At the DFT (PBEsol) level, the (11$\bar{2}$0) facet of BaOsF$_6$ (R$\bar{3}$) (7.5 Å slab) shows a specific surface energy of 0.18 J/m².
At the DFT-LDA level, the (110) facet of ScZrZn$_2$ (Fm$\bar{3}$m) (4.7 Å slab) shows a specific surface energy of 1.60 J/m².
According to r2SCAN meta-GGA, the (110) facet of WRu$_2$Ga (P4/mmm) (8.4 Å slab) has a specific surface energy of 2.37 J/m².
According to DFT (PBEsol), the (11$\bar{2}$0) facet of NbPtGe (P$\bar{6}$m2) (6.5 Å slab) has a specific surface energy of 1.81 J/m².
At the HSE06 hybrid DFT level, the (010) facet of ZnBi$_2$O$_4$ (C2/m) (6.8 Å slab) shows a specific surface energy of 0.49 J/m².
According to DFT-LDA, the (10$\bar{1}$0) facet of YZrN$_2$ (R$\bar{3}$m) (9.5 Å slab) (remark: doubtful: it includes the strain energy of another functional's geometry) has a specific surface energy of 3.07 J/m².
According to DFT-LDA, the (0001) facet of ScPt$_2$Zn$_2$Ga$_2$ (R$\bar{3}$m) (13.8 Å slab) (remark: doubtful: it includes the strain energy of another functional's geometry) has a specific surface energy of 1.54 J/m².
According to HSE06 hybrid DFT, the (100) surface of SrCaTe4 (P4/nbm) (6.8 Å film) has a specific surface energy of 0.34 J/m².
At the HSE06 hybrid DFT level, the (0001) facet of hcp Ba (3.6 Å slab) (remark: doubtful: it includes the strain energy of another functional's geometry) shows a specific surface energy of 0.33 J/m².
At the PET-MAD-S 1.6 (machine-learned potential) level, the (110) surface of MgSc4Zr (P4/mmm) (11.3 Å film) shows a specific surface energy of 1.22 J/m².
According to PET-OMat-S (machine-learned potential), the (110) facet of In$_2$SnBr$_2$I$_2$ (C2/m) (12.4 Å slab) has a specific surface energy of 0.08 J/m².
At the BLYP level, the (010) facet of MgTe (Pmmn) (21.0 Å slab) shows a specific surface energy of 0.19 J/m².
At the DFT (PBEsol) level, the (10$\bar{1}$0) facet of Ag$_5$Se (P$\bar{6}$2m) (13.1 Å slab) shows a specific surface energy of 0.84 J/m².
According to PET-OMat-S (machine-learned potential), the (10$\bar{1}$0) facet of NbMnAs (P$\bar{6}$2m) (11.1 Å slab) (remark: not the ground state) has a specific surface energy of 1.74 J/m².
At the MACE-MPA-0 (machine-learned potential) level, a (010)-oriented surface of Na₂S₃U (C2/m, no. 12) (thickness t = 17.8 Å) shows a specific surface energy of 0.94 J/m².
According to r2SCAN meta-GGA, the (11$\bar{2}$0) facet of Cu$_3$Al$_4$ (R$\bar{3}$m) (4.2 Å slab) has a specific surface energy of 1.34 J/m².